{"formula": "monoclinic hafnium oxide", "case": "complex formed by Hf-site Si and a Cu interstitial, charge 0, spin 1/2, about C1 symmetry, nucleus: O with 1 Cu at 2.02 Å and 3 Hf at 2.13 to 2.22 Å, 2.02 Å from the atom with the most spin", "xc": "HSE06 hybrid DFT", "l = 1 component of the spin population in the atom's PAW sphere [electrons]": 0.041}
{"formula": "theta-alumina", "sg": "C2/m", "case": "complex formed by O-site N and a H interstitial, charge +1, spin 1/2, on the O site with 3 Al at a mean 1.79 Å, about C1 symmetry, nucleus: O with 3 Al at 1.75 to 1.87 Å, 2.9 Å from the atom with the most spin", "xc": "HSE06 hybrid DFT", "remark": "this charge is never the stable one", "l = 1 component of the spin population in the atom's PAW sphere [electrons]": 0.016}
{"formula": "alpha-quartz silica", "case": "complex formed by Si-site Ga and a Na interstitial, charge +1, spin 1/2, about C1 symmetry, nucleus: O with 1 Si at 1.70 Å and 1 Ga at 1.97 Å, with the most spin", "xc": "HSE06 hybrid DFT", "remark": "HSE06, which gave the structure, may spread the hole too far", "l = 1 component of the spin population in the atom's PAW sphere [electrons]": 0.661}
{"formula": "wurtzite AlN", "sg": "P63mc", "case": "Ga on Al's site next to a vacancy of Al, charge 0, spin 3/2, about Cs symmetry, nucleus: N with 2 Al at 1.86 Å and 1 Ga at 1.92 Å, 3.44 Å from the atom with the most spin", "xc": "HSE06 hybrid DFT", "l = 1 component of the spin population in the atom's PAW sphere [electrons]": 0.453}
{"formula": "beta-gallium oxide", "sg": "C2/m", "case": "complex formed by Ga-site Li and Ga-site Ti, charge 0, spin 1/2, on the Ga site with 4 O at a mean 1.84 Å and the Ga site with 6 O at a mean 2.00 Å, about C1 symmetry, nucleus: O with 3 Ga at 1.85 to 2.00 Å, 2.51 Å from the atom with the most spin", "xc": "HSE06 hybrid DFT", "l = 1 component of the spin population in the atom's PAW sphere [electrons]": 0.112}
{"formula": "monoclinic zirconia", "sg": "P2_1/c", "case": "complex formed by O-site C and Zr-site Nb, charge 0, spin 1/2, on the O site with 4 Zr at a mean 2.21 Å, about C1 symmetry, nucleus: O with 1 Nb at 2.03 Å and 2 Zr at 2.10 to 2.16 Å, 2.74 Å from the atom with the most spin", "xc": "HSE06 hybrid DFT", "remark": "this charge is never the stable one", "l = 1 component of the spin population in the atom's PAW sphere [electrons]": 0.012}
{"formula": "HZO", "sg": "Pc", "case": "complex formed by Zr-site La and a vacancy on the O sublattice, polar orthorhombic phase, Hf and Zr in alternate (001) planes, charge 0, spin 1/2, on the O site with 1 Hf and 2 Zr at a mean 2.11 Å, about C1 symmetry, nucleus: O with 2 Hf at 2.05 to 2.13 Å and 1 Zr at 2.17 Å, 2.13 Å from the atom with the most spin", "xc": "HSE06 hybrid DFT", "l = 1 component of the spin population in the atom's PAW sphere [electrons]": 0.005}
{"formula": "zircon-type ZrSiO4", "case": "complex formed by Si-site Al and Zr-site Y, charge -1, spin 1/2, about Cs symmetry, nucleus: O with 1 Si at 1.63 Å and 2 Zr at 2.13 to 2.31 Å, 2.74 Å from the atom with the most spin, mean of 2 alike", "xc": "HSE06 hybrid DFT", "l = 1 component of the spin population in the atom's PAW sphere [electrons]": 0.029}
{"formula": "α-quartz germanium dioxide", "case": "complex formed by O-site F and O-site F, charge -1, spin 1/2, about C1 symmetry, nucleus: O with 2 Ge at 1.72 to 1.81 Å, 3.96 Å from the atom with the most spin", "xc": "HSE06 hybrid DFT", "remark": "this charge is never the stable one", "l = 1 component of the spin population in the atom's PAW sphere [electrons]": 0.040}
{"formula": "sinoite (disilicon dinitride oxide)", "case": "complex formed by N-site C and a N-on-O antisite defect, charge -1, spin 1/2, about C1 symmetry, nucleus: N with 3 Si at 1.72 to 1.73 Å, 2.87 Å from the atom with the most spin", "xc": "HSE06 hybrid DFT", "l = 1 component of the spin population in the atom's PAW sphere [electrons]": 0.013}
{"formula": "antiferrodistortive strontium titanate", "case": "Ti-site Rh, charge 0, spin 1/2, about C1 symmetry, nucleus: O with 1 Rh at 1.94 Å, 1 Ti at 2.01 Å and 2 Sr at 2.64 to 2.66 Å, 1.94 Å from the atom with the most spin", "xc": "HSE06 hybrid DFT", "remark": "some of the distortion may be the host's own", "l = 1 component of the spin population in the atom's PAW sphere [electrons]": 0.070}
{"formula": "h-BN", "sg": "P63/mmc", "case": "Mg on B's site next to N on B's site, at the measured lattice, charge 0, spin 1/2, about C1 symmetry, nucleus: N with 3 B at 1.43 to 1.44 Å, 2.87 Å from the atom with the most spin", "xc": "HSE06 hybrid DFT", "l = 1 component of the spin population in the atom's PAW sphere [electrons]": 0.023}
{"formula": "hexagonal lanthanum oxide", "case": "La-site Ge, charge 0, spin 1/2, about C3v symmetry, nucleus: O with 1 Ge at 1.93 Å and 3 La at 2.51 to 2.56 Å, 1.93 Å from the atom with the most spin, mean of 3 alike", "xc": "HSE06 hybrid DFT", "remark": "this charge is never the stable one", "l = 1 component of the spin population in the atom's PAW sphere [electrons]": 0.102}
{"formula": "monoclinic IGZO", "sg": "P2/m", "case": "Ga-site Co, Ga and Zn ordered in rows, charge -1, spin 3/2, about Cs symmetry, nucleus: O with 1 Ga at 1.85 Å, 2 Zn at 1.95 to 2.19 Å and 1 Co at 2.02 Å, 2.02 Å from the atom with the most spin, mean of 2 alike", "xc": "HSE06 hybrid DFT", "l = 1 component of the spin population in the atom's PAW sphere [electrons]": 0.030}
{"formula": "C-type yttrium oxide", "case": "O-site Cl, charge 0, spin 1/2, about C1 symmetry, nucleus: O with 4 Y at 2.21 to 2.28 Å, 4.18 Å from the atom with the most spin", "xc": "HSE06 hybrid DFT", "l = 1 component of the spin population in the atom's PAW sphere [electrons]": 0.015}
{"formula": "wurtzite GaN", "sg": "P63mc", "case": "Ir on Ga's site, charge 0, spin 1, about Cs symmetry, nucleus: N with 3 Ga at 1.91 to 1.96 Å and 1 Ir at 2.04 Å, 2.04 Å from the atom with the most spin, mean of 2 alike", "xc": "HSE06 hybrid DFT", "l = 1 component of the spin population in the atom's PAW sphere [electrons]": 0.080}
{"formula": "rutile titanium dioxide", "case": "Ti-site Pd, charge +2, spin 1, about Cs symmetry, nucleus: O with 3 Ti at 1.91 to 2.10 Å, 2.7 Å from the atom with the most spin", "xc": "HSE06 hybrid DFT", "remark": "a lower, rearranged state exists", "l = 1 component of the spin population in the atom's PAW sphere [electrons]": 0.060}
{"formula": "4H-silicon carbide", "sg": "P6_3mc", "case": "complex formed by C-site N and a Si-on-C antisite defect, 4H polytype, charge 0, spin 1/2, on the hexagonal site of C and the quasi-cubic site of C, about Cs symmetry, nucleus: N with 4 Si at 1.88 to 1.91 Å, part of the defect, 1.91 Å from the atom with the most spin", "xc": "HSE06 hybrid DFT", "remark": "this charge is never the stable one", "l = 1 component of the spin population in the atom's PAW sphere [electrons]": 0.012}
{"formula": "β-silicon nitride", "sg": "P6_3/m", "case": "Rh interstitial, charge +2, spin 1/2, about Ci symmetry, nucleus: N with 3 Si at 1.75 to 1.76 Å and 1 Rh at 2.49 Å, 2.49 Å from the atom with the most spin, mean of 2 alike", "xc": "HSE06 hybrid DFT", "l = 1 component of the spin population in the atom's PAW sphere [electrons]": 0.066}
{"formula": "rock-salt magnesium oxide", "case": "Mg-site vanadium, charge 0, spin 3/2, about Oh symmetry, nucleus: O with 5 Mg at 2.08 to 2.11 Å and 1 V at 2.14 Å, 2.14 Å from the atom with the most spin, mean of 6 alike", "xc": "HSE06 hybrid DFT", "l = 1 component of the spin population in the atom's PAW sphere [electrons]": 0.010}
{"formula": "cubic diamond (carbon)", "case": "complex formed by a substitutional Be impurity and a substitutional N impurity, charge +1, spin 1, about C3v symmetry, nucleus: Be with 1 N at 1.59 Å and 3 C at 1.71 Å, part of the defect, 1.71 Å from the atom with the most spin", "xc": "HSE06 hybrid DFT", "l = 1 component of the spin population in the atom's PAW sphere [electrons]": 0.193}
{"formula": "wurtzite ZnO", "sg": "P63mc", "case": "Ag on Zn's site next to a vacancy of O, charge +2, spin 1/2, about Cs symmetry, nucleus: O with 3 Zn at 1.94 to 2.00 Å and 1 Ag at 2.04 Å, 2.04 Å from the atom with the most spin, mean of 2 alike", "xc": "HSE06 hybrid DFT", "l = 1 component of the spin population in the atom's PAW sphere [electrons]": 0.117}